Calculated properties

Calculations on a neutral H interstitial in TaNbC2 [R-3m] (28-atom cell, from the pure elements) with PBE (remark: doubtful: it includes the strain energy of another functional's geometry) yield a formation energy of 1.9 eV.
With PBEsol, we obtain for Br_Cl (next to 2 K and 4 Rb) in potassium rubidium chloride (K2RbCl3) [I4/mmm, No. 139] (1 out of 15) a lattice constant a of 4.506 angstrom, a lattice constant c of 19.04 angstrom, an average of the 6 shortest interatomic distances from the doping site of 3.255 angstrom and a lattice volume change on a per-atom basis of 1.190 %.
With LDA, we obtain for a (11-20)-oriented surface of titanium chromium carbide (TiCrC2) [R-3m, No. 166] (thickness t = 4.4 Å) (remark: doubtful) a work function φ of 4.6 eV.
Calculations on the Rh-Ni-Pb compound RhNiPb4 [I422, No. 97] with PET-OMat-S (machine-learned potential) yield a VRH shear modulus G of 20.99 GPa, a Hill-averaged Young's modulus of 57.19 GPa, an elastic stiffness constant C11 of 102.9 GPa, an elastic stiffness constant C12 of 53.62 GPa, an elastic stiffness constant C13 of 50.79 GPa and an elastic stiffness constant C33 of 105.9 GPa.
With PBE, we obtain for the Ag-Ru compound AgRu [P-6m2, No. 187] a mean atomic volume of 16 Å³ per atom.
Calculations on a (100)-oriented surface of Fe-Ni compound Fe4Ni [C2/m, No. 12] (thickness t = 11.5 Å) with EAM (force field) yield a surface energy per unit area of 1.9 J/m^2.
With rev-vdW-DF2, we obtain for Vac_Zn (q = 0) in lead tin zinc selenide (PbSnZnSe3) [P3m1, No. 156] (24 atoms/cell) a mean outward displacement of first-shell atoms from the defect site of 0.142 angstrom and a maximum host-atom displacement of 0.236 angstrom.
With PBE+D3(BJ), we obtain for Cu6Te2SSe3 [P3m1, No. 156] a near-Fermi-level density of states (DOS, window half-width ≈ 0.4 eV) of 0.338 states/eV per atom.